DFT results

formula	symmetry	system	method	MLIP-BTE ⟨κ_lat⟩ at 300 K [W/(m K)]	phonon thermal conductivity in the direction of highest conductivity at 300 K from Boltzmann transport calculations with an ML potential [W/(m K)]	phonon thermal conductivity κph in the direction where it is lowest, from the Boltzmann equation with an ML potential at 300 K [W/(m K)]	κph anisotropy ratio (max/min, 300 K, MLFF + BTE)	average isotopically pure lattice thermal conductivity at 300 K (BTE, machine-learning potential) [W/(m K)]	average fractional linewidth Γ/ω at T = 300 K from the phonon BTE with an ML potential [%]
Ag2HgNi2O6	C2/m, monoclinic	temperature: 300	Boltzmann equation in PET-MAD, on a structure that the potential relaxed and DFT didn't	13.11	17.83	9.24	1.93	13.33	1.13
GaO3Sc	C2/m, monoclinic	temperature: 300, grain: 20	Boltzmann equation in PET-MAD, on a structure that the potential relaxed and DFT didn't	19.54	28.71	13.40	2.14	19.72	1.07
Mo3O8Zn2	P6_3mc, hexagonal	temperature: 300	Boltzmann equation in PET-MAD, on a structure that the potential relaxed and DFT didn't	9.33	10.87	6.24	1.74	9.55	1.43
CoGaMgO4	P4_122, tetragonal	temperature: 300	Boltzmann equation in PET-MAD, on a structure that the potential relaxed and DFT didn't	26.63	30.36	24.76	1.23	26.88	0.88
CdMgMo3O8	P6_3mc, hexagonal	temperature: 300	Boltzmann equation in PET-MAD, on a structure that the potential relaxed and DFT didn't	6.76	8.25	3.78	2.18	6.97	1.40
CuHgO2	I41/a	temperature: 300	Boltzmann equation in PET-OMat, on a structure that the potential relaxed and DFT didn't	4.01	4.28	3.46	1.24	4.05	1.97
FePtSb6	C2/m, monoclinic	temperature: 300, grain: 50	Boltzmann equation in PET-MAD, on a structure that the potential relaxed and DFT didn't	8.13	8.78	7.64	1.15	8.18	0.54
GaLiO4Zn2	I-4, tetragonal	temperature: 300	Boltzmann equation in PET-MAD, on a structure that the potential relaxed and DFT didn't	20.48	20.99	19.46	1.08	21.62	0.90